First-principles data

At the PBEsol on HSE06 geometries level, F on O's site next to F on O's site in rutile TiO2 (P42/mnm) (charge +1, spin 1/2, about C1 symmetry) (remark: this charge is never the stable one) shows a total fluorine spin population of 0.00 electrons, a total oxygen spin population of 0.02 electrons and a total titanium spin population of 0.98 electrons.
According to r2SCAN on HSE06 geometries, F on O's site next to Ga on Hf's site in HfZrO4 (Pc) (polar orthorhombic phase, Hf and Zr in alternate (001) planes, charge -1, spin 1/2, on the O site with 2 Hf and 1 Zr at a mean 2.11 Å, about C1 symmetry) (remark: this charge is never the stable one) has a total fluorine spin population of 0.04 electrons, a total gallium spin population of 0.49 electrons, a total hafnium spin population of 0.03 electrons, a total oxygen spin population of 0.35 electrons and a total zirconium spin population of 0.09 electrons.